Computed values

Calculations on the gas-phase dissociative electron attachment e⁻ + RuCpH(CO)2 → RuCp(CO)2 + H⁻ with B2GP-PLYP-D3(BJ)//ωB97X-D3(BJ) (remark: not checked against measurements) yield a thermochemical threshold energy at 0 K of 2.68 eV.
Calculations on the gas-phase dissociative electron attachment e⁻ + MoO2Cl(OMe) → MoO2(OMe) + Cl⁻ with CCSD(T)//ωB97X-D3(BJ) (remark: not checked against measurements; some of this molecule's thresholds have a large triples correction) yield a thermochemical threshold energy at 0 K of 0.77 eV.
With PBEsol (partly with r²SCAN force constants) + T-matrix and Boltzmann transport, we obtain for iron on the carbon site in 3C-SiC (F-43m) (net charge +2, 2 unpaired e⁻, Fe relaxes off-site to a V-Fe_i-like complex, 1E20 defects/cc, no scattering by free electrons or holes) (remark: the same calculation in r2SCAN missed its lab check on dopants that give free carriers; the defect's scattering is probably a little low; leaves out scattering by the defect's spin or reorientation; from a small supercell, whose images affect the defect strongly; rough, as it relaxed to another structure than r2SCAN's; that move may be an artifact of one k-point; rough, as its distortion may be an artifact of one k-point; sensitive to a small gap between the defect's levels) a mean phonon-defect scattering rate from the force-constant change alone (2 THz) of 1.1 ns⁻¹, a mean phonon-defect scattering rate from the force-constant change alone (3 THz) of 9.7 ns⁻¹, a mean phonon-defect scattering rate from the force-constant change alone (4 THz) of 100 ns⁻¹, a mean phonon-defect scattering rate from the force-constant change alone (6 THz) of 130 ns⁻¹, a mean phonon-defect scattering rate from the force-constant change alone (8 THz) of 170 ns⁻¹ and a mean phonon-defect scattering rate from the force-constant change alone (12 THz) of 170 ns⁻¹.
Calculations on H2O adsorbed on a full inhibitor layer of pivalic acid (bound by tBuCOOH + OH* → C5H9O2* + H2O; 2.8 per nm²) on amorphous SiO2 with 4.1 OH per nm² (1.45 nm² cell, gas at 10 Pa) with transition-state theory on optB88-vdW//r²SCAN+rVV10 (remark: r2SCAN+rVV10 missed its lab check on layers' densities and losses; one patch of a glass that a learned potential made; the slab has a lower form) yield a log10 of the equilibrium fractional coverage by the intact molecule, ignoring reactions (250 °C) of -5.6.
With RPBE on r²SCAN geometries, we obtain for slip by 1/2[11-1] on the (011) plane in In (I4/mmm) (remark: not checked against measurements) a unstable stacking fault energy (also relaxed sideways) of 75.9 mJ/m².
Calculations on the reaction Cl* + H* → HCl(g) (recombinative desorption) at the two atoms of one dimer (Si-Cl and Si-H) on 2×1-reconstructed Si(001), otherwise Cl-terminated (2.36 nm² slab cell) with r²SCAN+rVV10 (remark: the saddle may be that of another motion) yield a Cl-H distance at the transition state (a bond that the reaction forms) of 1.29 Å, a Si-H distance at the transition state (a bond that the reaction breaks) of 3.32 Å, a Si-Cl distance at the transition state (a bond that the reaction breaks) of 2.58 Å and a lower bound on the transition state's imaginary frequency of 162 cm-1.
With ωB97M-V//ωB97X-D3(BJ), we obtain for the gas-phase dissociative ionization e⁻ + TaEtCl3 → TaCl3⁺ + C2H5 + 2 e⁻ (remark: not checked against measurements) a thermochemical threshold energy at 0 K of 10.34 eV.
Calculations on the aqueous cleavage of the Si-H bond of Si(SiH3)3-H (a cluster model of silicon) by HF with acetic acid (adduct-free direct pathway, 1 M etchant as a preformed complex, 3 added explicit waters) with ωB97M-V/C-PCM//B3LYP-D4 (remark: this method missed its lab check; the change with temperature is unreliable) yield a log10 of the Eyring rate per bond in s⁻¹ (80 °C, 1 mol/L of preassociated etchant) of -3.3.
Calculations on the reaction (O)2TiCl2* + H2O → (O)2TiCl(OH)* + HCl (co-reactant's ligand exchange; following O-H* + TiCl4 → O-TiCl3* + HCl and then O-H* + O-TiCl3* → (O)2TiCl2* + HCl; the grafted Ti is bonded to two O of the surface) on hydroxylated anatase-phase TiO2 (001), terminal OH site density 4.7 per nm² (1.28 nm² slab cell) with transition-state theory on r²SCAN+rVV10 (remark: this method missed its lab check on barriers; the products lie above the transition state) yield a log10 of the rate of crossing the barrier in s⁻¹ (from the gas at 1 Torr, per free site, 100 °C) of 3.4, a log10 of the rate of crossing the barrier in s⁻¹ (from the gas at 1 Torr, per free site, 200 °C) of 2.9, a log10 of the rate of crossing the barrier in s⁻¹ (from the gas at 1 Torr, per free site, 300 °C) of 2.6, a log10 of the rate of crossing the barrier in s⁻¹ (from the gas at 1 Torr, per free site, 400 °C) of 2.4, a log10 of the rate constant of crossing the barrier in s⁻¹ (from the adsorbed state, 100 °C) of 5.3 and a log10 of the rate constant of crossing the barrier in s⁻¹ (from the adsorbed state, 200 °C) of 6.9.
Calculations on a Si dangling bond (backed by two Si and one Ge) near the interface of SiO2 on Si0.5Ge0.5(001) strained to Si (0.8 Å into the Si0.5Ge0.5 from interface 2, total charge 0, reaction: Si• + H2O → Si-OH + H) with r²SCAN+rVV10 + transition-state theory with a kT/h prefactor (remark: one path at one site in one model; the released atom ends up bonded, not free; not checked against measurements) yield a log10 of the zero-point-corrected forward rate per second (at 125 °C) of 2.6, a log10 of the zero-point-corrected forward rate per second (at 400 °C) of 7.1, a log10 of the zero-point-corrected reverse rate per second (at 125 °C) of -6.3 and a log10 of the zero-point-corrected reverse rate per second (at 400 °C) of 1.8.
Calculations on the band of the rock of NH2 bonded to Al (mixed with the wag of NH2 bonded to Al; rock of NH3 bonded to Al; the highest in wavenumber of 3 such; 5 modes per cell) on (3 NH2 + NH3)/AlN(0001) with one adsorbate atop every surface Al (lateral cell size 1.0 nm²) with r²SCAN+rVV10 (remark: the slab has an unscreened polarization field) yield a share of the named motion in the band of 43 %.
With r2SCAN, we obtain for BAs (F-43m) (under uniaxial tension along [100], all other stress components relaxed) a true tensile stress (at 15% tensile strain) of 36.0 GPa, a true tensile stress (at 17.5% tensile strain) of 40.5 GPa, a true tensile stress (at 20% tensile strain) of 44.5 GPa, a true tensile stress (at 22.5% tensile strain) of 47.6 GPa, a true tensile stress (at 25% tensile strain) of 49.9 GPa and a true tensile stress (at 27.5% tensile strain) of 51.4 GPa.
Calculations on Ti on Si's site in HfSiO4 (I41/amd) with r2SCAN (remark: this charge state isn't settled) yield a distance from the Ti atom to its nearest neighbour, O (charge +1) of 1.76 Å and a displacement of the Ti atom from the lattice site (charge +1) of 0.06 Å.
Calculations on the reaction 1/2 O2(g) → O(surface) on 1L-MoS2 after adsorption of 5.7 O/nm² (lateral cell area of 1.40 nm²) with r²SCAN+rVV10 (remark: not checked against measurements; a rebuilt layer, which a real surface needn't reach) yield a mean reaction energy (from zero up to this coverage) of -1.03 eV and a mean reaction energy (from 2.9 per nm² up to this coverage) of -1.55 eV.
With RPBE + Boltzmann transport, we obtain for purple plague (AuAl2) (Fm-3m) (remark: the same calculation in r2SCAN missed its lab check) an electron mean free path at 295 K, as ρλ over the phonon-limited resistivity of 16.1 nm and a current-weighted electron mean free path at 295 K of 17.3 nm.
With r²SCAN+rVV10, we obtain for a shorted capacitor of tetragonal (P4mm) PbTiO3 (001) between Pt(001) electrodes (17 cation planes thick, ending in TiO2, at -2% biaxial strain, fcc Pt strained to fit the film, abrupt single-domain model, at the interface that the polarization points toward) (remark: not checked against measurements) a distance from the film's outermost cations to the electrode's first plane of 2.16 Å, a buckling of the electrode's first plane of 0.00 Å, a Bader charge of the nearer half of the electrode of -2.86 e/nm², a mean Bader charge of the film's outermost O of -1.20 e and a greatest height of the film's O beyond its outermost cations of -0.56 Å.